First-principles data

Formula, System, Functional, Remark, Result
pair of neutral C and Kr atoms in vacuum, "lowest-lying state found, measured from the free-atom dissociation limit", scalar-relativistic LDA, not checked against measurements, interaction energy at a separation of 0.125 Å 10178.7 eV; interaction energy at a separation of 0.15 Å 7334.2 eV; interaction energy at a separation of 0.2 Å 4217.4 eV; interaction energy at a separation of 0.25 Å 2704.2 eV; interaction energy at a separation of 0.3 Å 1851.8 eV; interaction energy at a separation of 0.35 Å 1282.7 eV
reaction TiCpCl3(g) + Si2Cl6(g) + 7 H2(g) → TiSi2(s) + 5/2 C2H4(g) + 9 HCl(g), -, r²SCAN+rVV10//rev-vdW-DF2, "this method missed its lab check, putting depositions too far uphill", electronic contribution to the reaction energy 7.85 eV; Gibbs free energy of reaction at 200 °C and 1 bar partial pressure of each gas 5.95 eV; Gibbs free energy of reaction at 300 °C and 1 bar partial pressure of each gas 5.50 eV; Gibbs free energy of reaction at 400 °C and 1 bar partial pressure of each gas 5.06 eV
Al-doped monoclinic HfO2 (P21/c) with Al on 6.25% of cation sites and charge-compensating vacancies on 1.56% of O sites, "polar-phase (111) in-plane lattice, ε_∥ = 0%, this phase in its lowest-energy epitaxial orientation, single quasirandom Hf30Al2O63 supercell", DFT-PBEsol, not checked against measurements; the monoclinic phase is strongly distorted, smallest pseudocubic lattice constant 5.027 angstrom; intermediate edge length of the pseudocubic cell 5.142 angstrom; maximum pseudocubic lattice parameter 5.374 angstrom
gas-phase reaction of NiCl2 with Si2H6 giving the oxidative-addition product Ni(SiH3)2Cl2, -, PW6B95-D3(BJ)//ωB97X-D3(BJ), the same calculation in ωB97M-V missed its lab check on transition metals' reaction enthalpies, ΔH_rxn at 298 K -20.3 kJ mol⁻¹
overall ALD reaction RuO4(g) + 4 CH3OH(g) → Ru(s) + 4 HCHO(g) + 4 H2O(g), -, ωB97M(2) with measured sublimation enthalpies, the same calculation in ωB97M-V missed its lab check, Δ_rH(298 K) -3.38 eV
coincidence interface of Rh(111) with β-Si3N4(0001), "lattices matched 25:3 by surface cells, in-plane rotation 30°, Si3N4 lattice strained to fit by 2% and 2%", DFT-PBEsol, not checked against measurements; an idealized interface, "W_sep, cleavage plane in Rh behind its interfacial layer 4.29 J/m²"
a-In2O3, "O atom (of a hydroxyl; neighbours In at 2.18 Å (which has 6 O), In at 2.23 Å (5 O), In at 2.36 Å (6 O); H at 0.984 Å; 0.98 Å from the defect) at interstitial H (charge +1; as a hydroxyl; nearest metals In at 2.5 Å, In at 2.6 Å, In at 2.9 Å, In at 3.1 Å and In at 3.3 Å), spectrum broadened by 1 eV, photon energies calibrated using the experimental ZnO peak", r²SCAN with a full core hole, such values missed their lab check; a learned potential made the glass; the structure isn't a minimum in HSE06, O K-edge onset energy (σ = 0.25 Mb) 533.53 eV; O K-edge XAS centroid (528–548 eV) 538.89 eV; photon energy of the 1st of 2 absorption maxima at the oxygen K edge 535.6 eV; O K-edge absorption peak energy (2nd of 2 peaks) 538.1 eV
"CO on p(2×1)-O/Mo(110), 0.5 ML O in threefold hollows", associative (non-dissociative) adsorption at 0.89 nm⁻², r²SCAN+rVV10, not checked against measurements, "energy of adsorption, negative when adsorption is favorable -1.37 eV"